Computed values

Task: estimate the DFT (LDA) result for a ruthenium atom occupying an iridium lattice site in rhombohedral IrCoNi$_2$Al$_4$ (R-3m, #166) (1 in every 4 substituted) (remark: doubtful: it includes the strain energy of another functional's geometry).
Answer: energy of substitution 0.5 eV

Task: estimate the DFT-PBEsol result for orthorhombic LaYNi$_2$Ge$_4$ (Amm2, #38).
Answer: ΔH$_f$ -0.8 eV atom⁻¹

Task: estimate the PBE0 result for 6H-ZnS.
Answer: calculated widest gap in the density of states around E$_F$ 4.012 eV and calculated energy gap between occupied and unoccupied states 4.012 eV
Measurements on it find a band gap of 3.84 eV (6H).

Q: What does DFT-r2SCAN give for Sc8SnSb5 (I-4)?
A: The a is 8.700 Å and the c is 8.684 Å.